Computed values

r²SCAN+D3(BJ) run on In2Ge2O7 (Fd-3m), at 6 GPa (remark: doubtful) finished: harmonic average of the effective mass of holes over crystal directions = 1.831 m0
PBE run on ordered W₀.₅Mo₀.₅N (Imm2) finished: unit-cell parameter a = 2.872 Å, b = 5.758 Å, lattice parameter c = 14.94 Å, crystallographic density D_x = 12.41 g/cc, mean NN distance = 2.179 Å, min. N–1NN distance = 2.165 Å
PBE run on glaserite-type K₃NaCr₂O₈, -3% uniaxial deformation along [0001], cell otherwise fixed finished: lowest Γ-point phonon frequency excluding acoustic modes (imaginary reported as negative) = 28.49 cm⁻¹, mean clamped-ion dielectric constant = 2.772, directionally averaged long-wavelength refractive index = 1.665, linear birefringence (e-ray index minus o-ray index) = 0.018; vs experiment: unstrained K3NaCr2O8 (hexagonal, P-3m1): refractive index = 1.7278 (at 589 nm, in the basal plane)
MACE-MPA-0+D3(BJ) (machine-learned potential) run on HgTiO2Cl2 (Pmm2) (remark: without LO-TO splitting) finished: highest optical phonon frequency at Γ = 470 cm⁻¹